Simulation summary

Compound & Space group & Method & Remark & Magnetic moment [μ_B/atom] \\
\hline
Ta$_7$AlC$_8$ & Fm$\bar{3}$m, #225 & r2SCAN meta-GGA & - & 0.0 \\
Mg$_8$(TeO$_4$)(SO$_4$)$_7$ & Cmm2, #35 & r2SCAN0 & - & 0.0 \\
Mo$_3$O$_8$ & C2/m, #12 & r2SCAN+U & - & 0.0 \\
Tl$_2$SiSe$_3$ & P$\bar{1}$, #2 & r2SCAN+rVV10 & - & 0.0 \\
Na2HfTe3 & C2/m & r2SCAN+rVV10 & - & 0.0 \\
CsHg$_4$ & I4/mmm, #139 & r2SCAN+rVV10 & - & 0.0 \\
Sr$_2$CaF$_6$ & I4/mmm, #139 & r2SCAN meta-GGA & - & 0.0 \\
CuMgAlO$_3$ & R3m, #160 & r2SCAN meta-GGA & - & 0.0 \\
Nb2S & Fmm2 & r2SCAN+D4 & - & 0.0 \\
La5Os2Si2Sb2O3Br & Amm2 & r2SCAN+rVV10 & - & 0.0 \\
Sc$_{15}$VRu$_8$OsPt$_7$ & R3m, #160 & r2SCAN meta-GGA & - & 0.0 \\
Zn7Be24GeTe32 & Cm & r2SCANh & - & 0.0 \\
Ni$_7$Pt$_{24}$Bi & Pm$\bar{3}$m, #221 & r2SCAN meta-GGA & the magnetic order is undecided & 0.2 \\
Ti24Ge5N21 & R3m & r2SCAN meta-GGA & - & 0.0 \\
BaIn$_2$O$_4$ & Pnma, #62 & r2SCAN meta-GGA & - & 0.0 \\
LiMgAu & F$\bar{4}$3m, #216 & r2SCAN meta-GGA & - & 0.0 \\
Cu2GaO4 & I41/amd & r2SCAN meta-GGA & - & 0.4 \\
TiV$_2$C$_2$ & Immm, #71 & r2SCAN meta-GGA & - & 0.0 \\
Ge2Se3 & R-3m & r2SCAN+rVV10 & - & 0.0 \\
CaNi5In & R-3m & r2SCAN meta-GGA & the magnetic order is undecided & 0.0 \\
Yb$_2$Zr$_4$Nb$_4$C$_9$ & R$\bar{3}$m, #166 & r2SCAN meta-GGA & - & 0.0 \\
Ga$_3$Mo$_2$S$_7$ & P$\bar{6}$, #174 & vdW-DF3-opt2 & - & 0.0 \\
Na2IrB & Immm & r2SCAN meta-GGA & - & 0.0 \\
SrPo & Fm-3m & HSE06 hybrid DFT & - & 0.0 \\
Li$_2$CO$_3$·H$_2$O & C2/c, #15 & HSE06+D3 & - & 0.0 \\
CsSc$_3$Ta$_2$W$_2$O$_{16}$ & P2/c, #13 & r2SCAN meta-GGA & - & 0.0 \\
Ba$_9$MnSn$_8$Ge$_9$ & R3m, #160 & r2SCAN meta-GGA & the magnetic order is undecided & 0.2 \\
Sc$_5$InN$_5$ & P4/mmm, #123 & DFT (PBEsol) & - & 0.0 \\
NiPt$_3$ & P$\bar{3}$m1, #164 & r2SCAN meta-GGA & - & 0.0 \\
NaHf20Al5Te10 & P4/m & r2SCAN+rVV10 & - & 0.0 \\
Mg$_3$Zn$_{16}$AlO(OH)$_{20}$F$_{19}$ & P1, #1 & r2SCAN meta-GGA & - & 0.0 \\
EuCu11SiO4(PO4)3 & Cm & r2SCAN meta-GGA & the magnetic order is undecided & 0.2 \\